DFT results

- p(2×2)-O/Ir(111) (0.25 ML, fcc hollow), C atom (in C2H6ClSi; bonded to 3 H and Si; one of 2 alike) of reacted SiMe2Cl2 (split into C2H6ClSi (on Ir and O) and Cl (on Ir)), adsorbed at a surface density of 0.98 × 10¹⁴ per cm²: PBEsol ΔSCF on r2SCAN+rVV10 geometries (remark: not checked against measurements; other products may be lower) core-level C 1s binding-energy shift (relative to C bonded to 3 H and Si in gaseous SiMe2Cl2, after adding the adsorbate-free surface's work function) -1.17 eV